Computed values

W3MoSe6Te2 (Pmm2), +2.25% shear strain between [010] and [001]; r2SCAN+rVV10; effective mass of electrons: 0.59 m0
C<sub>2</sub>P<sub>2</sub>Te<sub>3</sub> (#62); r2SCAN+rVV10; effective mass of electrons: 0.39 m0
monoclinic Cu<sub>2</sub>SiS<sub>3</sub> (#9); r2SCAN; effective mass of electrons: 0.28 m0
Pb2TiO3F2 (P4/nmm); HSE06; effective mass of electrons: 0.87 m0
CS<sub>2</sub> (#136); rVV10; effective mass of electrons: 1.03 m0
SrCu<sub>6</sub>F<sub>8</sub> (#148), +1.5% biaxial strain in the (0001) plane; r2SCAN; effective mass of electrons: 1.06 m0
Sn<sub>4</sub>TeS<sub>7</sub> (#156); HSE06+D3(BJ); effective mass of electrons: 0.43 m0
ScHI<sub>2</sub> (#160), +1.5% shear strain between [1-100] and [0001]; LDA (remark: doubtful: the result may have an error that comes from the set-up or the analysis); effective mass of electrons: 0.83 m0